First-principles data

Q: What does HSE06 hybrid DFT give for In3AgAs2Se2 in P-4m2?
A: The theoretical band gap is 0.49 eV.

Q: What does r2SCAN meta-GGA give for Fe13Ir3 intermetallic in P4/mmm?
A: The shear modulus is 93 GPa and the Young's modulus is 243 GPa.

Q: What does HSE06+MBD-FI (on r2SCAN+rVV10's structures) give for InGeSe in R-3m (scheme: MBD-FI, parts: layers)?
A: The exfoliation energy in HSE06+MBD-FI is 11.8 meV/Å².

Q: What does HSE06 hybrid DFT give for In5CuSe4S4 in C2?
A: The theoretical least direct gap is 1.52 eV, the density is 4.80 g/cm³ and the energy above competing phases is 13 meV/atom.

Q: What does r2SCAN meta-GGA give for the (100) surface of Ta2O5 in C2 (remark: perhaps lowered by a distortion)?
A: The surface energy is 0.31 J/m².

Task: estimate the HSE06 hybrid DFT result for Ga2GeO5 in Pnnm (temperature: 300).
Answer: lattice thermal conductivity along c at 300 K by the Boltzmann equation in HSE06 5.41 W/(m K)

Q: What does r2SCAN, harmonic give for the calcium rhodium germanide CaRh4Ge2 in P4_2/mnm?
A: The root-mean-square displacement of Ge along one axis at 298 K by r2SCAN is 0.0722 Å.

Task: estimate the r2SCAN+rVV10 result for BaAsF in P2_1/m.
Answer: density 4.93 g/cm³, energy above competing phases 100 meV/atom and cohesive energy 4.58 eV/atom